DFT results

HSE06@PBE gives a nanosheet of HfSSe an electron affinity of 4.64 eV.
LDA gives InGa2AlAs4 [Cm, No. 8] a calculated band gap of 0.36 eV.